First-principles data

the gas-phase dissociative ionization e⁻ + Nb(SiH3)Cl4 → Nb(SiH3)Cl3⁺ + Cl + 2 e⁻ by ωB97M-V//ωB97X-D3(BJ) (remark: not checked against measurements) => 0 K thermochemical limit for the reaction 10.97 eV
gas-phase DEA reaction SnH(OH)₃ + e⁻ → Sn(OH)₃ + H⁻ by PBE0-D3(BJ)//ωB97X-D3(BJ) (remark: not checked against measurements) => 0 K thermochemical limit for the reaction 2.31 eV
gas-phase dissociative ionization e⁻ + HfF4(py) → HfF4 + pyridine⁺ + 2 e⁻, py: pyridine by ωB97M-V//ωB97X-D3(BJ) (remark: not checked against measurements) => 0 K thermochemical limit for the reaction 10.25 eV
electron-induced dipolar dissociation of gaseous HfCl₃(OAc) into Cl⁻ and HfCl₂(OAc)⁺ by ωB97M-V//ωB97X-D3(BJ) (remark: not checked against measurements) => 0 K thermochemical limit for the reaction 7.94 eV
electron-induced ion-pair dissociation of gaseous Mo(C₄H₆)(CO)₂ into CO⁺ and Mo(C₄H₆)(CO)⁻, ligand: butadiene by r2SCAN-D4//ωB97X-D3(BJ) (remark: not checked against measurements; a ground state's spin is unsure) => 0 K thermochemical limit for the reaction 15.06 eV
electron-induced cleavage of a free ScH₂(OH) molecule into neutral ScH₂, the OH⁺ fragment ion and 2 outgoing electrons by r2SCAN-D4//ωB97X-D3(BJ) (remark: not checked against measurements) => 0 K thermochemical limit for the reaction 18.49 eV
gas-phase dissociative ionization e⁻ + MoMeF3 → MoF3 + CH3⁺ + 2 e⁻ by B2GP-PLYP-D3(BJ)//ωB97X-D3(BJ) (remark: not checked against measurements) => 0 K thermochemical limit for the reaction 12.04 eV
gas-phase dissociative electron attachment e⁻ + Ta(OMe)3 → Ta(OMe)2 + OCH3⁻ by ωB97M-V//ωB97X-D3(BJ) (remark: not checked against measurements; a ground state's spin is unsure) => 0 K thermochemical limit for the reaction 3.23 eV
gas-phase dissociative electron attachment e⁻ + InMe2(CH2tBu) → InMe2⁻ + CH2tBu by r2SCAN-D4//ωB97X-D3(BJ) (remark: not checked against measurements) => 0 K thermochemical limit for the reaction 1.14 eV
gas-phase DEA reaction SiH₂F₂ + e⁻ → SiH₂F + F⁻ by ωB97M-V//ωB97X-D3(BJ) (remark: not checked against measurements) => 0 K thermochemical limit for the reaction 3.48 eV
the gas-phase dissociative ionization e⁻ + ZnMe(CH2Ph) → ZnMe⁺ + CH2Ph + 2 e⁻ by B2GP-PLYP-D3(BJ)//ωB97X-D3(BJ) (remark: not checked against measurements; spin-contaminated) => 0 K thermochemical limit for the reaction 9.97 eV
the gas-phase ion-pair formation e⁻ + TeHMe → TeMe⁺ + H⁻ + e⁻ by ωB97M-V//ωB97X-D3(BJ) (remark: not checked against measurements) => 0 K thermochemical limit for the reaction 10.26 eV
the gas-phase ion-pair formation e⁻ + 4-MeOC6H4NH2 → C6H6NO⁺ (SMILES Nc1ccc([O])cc1) + CH3⁻ + e⁻, parent molecule: 4-methoxyaniline by PBE0-D3(BJ)//ωB97X-D3(BJ) (remark: not checked against measurements) => 0 K thermochemical limit for the reaction 9.57 eV
gas-phase dissociative electron attachment e⁻ + MoCp2 → MoCp⁻ + Cp by PBE0-D3(BJ)//ωB97X-D3(BJ) (remark: not checked against measurements) => 0 K thermochemical limit for the reaction 4.34 eV
gas-phase DEA reaction MoCl₆ + e⁻ → MoCl₅⁻ + Cl by ωB97M-V//ωB97X-D3(BJ) (remark: not checked against measurements; far from the other functionals) => 0 K thermochemical limit for the reaction -3.47 eV
gas-phase DEA reaction MoF₂Cl₂ + e⁻ → MoF₂Cl⁻ + Cl by PBE0-D3(BJ)//ωB97X-D3(BJ) (remark: not checked against measurements) => 0 K thermochemical limit for the reaction 1.70 eV
gas-phase DEA reaction C₂H₄ + e⁻ → C₂H₃⁻ + H, parent molecule: ethylene by PBE0-D3(BJ)//ωB97X-D3(BJ) (remark: not checked against measurements) => 0 K thermochemical limit for the reaction 4.03 eV
gas-phase DEA reaction MnOBr + e⁻ → MnBr⁻ + O by CCSD(T)//ωB97X-D3(BJ) (remark: not checked against measurements) => 0 K thermochemical limit for the reaction 2.45 eV
gas-phase DEA reaction SiHF₂I + e⁻ → SiHFI⁻ + F by ωB97M-V//ωB97X-D3(BJ) (remark: not checked against measurements) => 0 K thermochemical limit for the reaction 4.20 eV
the gas-phase dissociative electron attachment e⁻ + SnMe3(CH2Ph) → SnMe3 + CH2Ph⁻ by r2SCAN-D4//ωB97X-D3(BJ) (remark: not checked against measurements) => 0 K thermochemical limit for the reaction 1.43 eV
gas-phase dissociative electron attachment e⁻ + MoCl4(OEt) → MoCl3(OEt) + Cl⁻ by B2GP-PLYP-D3(BJ)//ωB97X-D3(BJ) (remark: not checked against measurements) => 0 K thermochemical limit for the reaction -0.95 eV
gas-phase DEA reaction SiH₄ + e⁻ → SiH₃⁻ + H by CCSD(T)//ωB97X-D3(BJ) (remark: not checked against measurements) => 0 K thermochemical limit for the reaction 2.52 eV
electron-induced dipolar dissociation of gaseous AsOF₃ into O⁻ and AsF₃⁺ by CCSD(T)//ωB97X-D3(BJ) (remark: not checked against measurements) => 0 K thermochemical limit for the reaction 13.85 eV
the gas-phase dissociative electron attachment e⁻ + MoOCl(OMe) → MoO(OMe) + Cl⁻ by ωB97M-V//ωB97X-D3(BJ) (remark: not checked against measurements) => 0 K thermochemical limit for the reaction 0.76 eV
the gas-phase ion-pair formation e⁻ + NiCl2(AsH3) → NiCl2⁻ + AsH3⁺ + e⁻ by ωB97M-V//ωB97X-D3(BJ) (remark: not checked against measurements) => 0 K thermochemical limit for the reaction 7.37 eV
gas-phase ion-pair formation e⁻ + GaMe2(tBu) → GaMe2⁻ + tBu⁺ + e⁻ by B2GP-PLYP-D3(BJ)//ωB97X-D3(BJ) (remark: not checked against measurements) => 0 K thermochemical limit for the reaction 8.52 eV
gas-phase DEA reaction NbF₂Cl₂ + e⁻ → NbF₂Cl + Cl⁻ by CCSD(T)//ωB97X-D3(BJ) (remark: not checked against measurements) => 0 K thermochemical limit for the reaction 0.53 eV
gas-phase DEA reaction SiCl(NCO) + e⁻ → Si(NCO)⁻ + Cl by ωB97M-V//ωB97X-D3(BJ) (remark: not checked against measurements) => 0 K thermochemical limit for the reaction 3.38 eV
gas-phase dissociative ionization e⁻ + nOctSH → CH3CH2CH2CH2CH2CH2CH2CH2 + SH⁺ + 2 e⁻, parent molecule: 1-octanethiol by B2GP-PLYP-D3(BJ)//ωB97X-D3(BJ) (remark: not checked against measurements) => 0 K thermochemical limit for the reaction 13.35 eV
the gas-phase dissociative ionization e⁻ + SnMe2(CF3) → SnMe(CF3) + CH3⁺ + 2 e⁻ by B2GP-PLYP-D3(BJ)//ωB97X-D3(BJ) (remark: not checked against measurements) => 0 K thermochemical limit for the reaction 11.29 eV
gas-phase EI fragmentation RuCl₂Br₂ + e⁻ → [RuClBr₂]⁺ + Cl + 2e⁻ by ωB97M-V//ωB97X-D3(BJ) (remark: not checked against measurements; a ground state's spin is unsure) => 0 K thermochemical limit for the reaction 11.84 eV
the gas-phase dissociative electron attachment e⁻ + CF3CO → CF3C + O⁻, parent molecule: trifluoroacetyl radical by CCSD(T)//ωB97X-D3(BJ) (remark: not checked against measurements) => 0 K thermochemical limit for the reaction 6.57 eV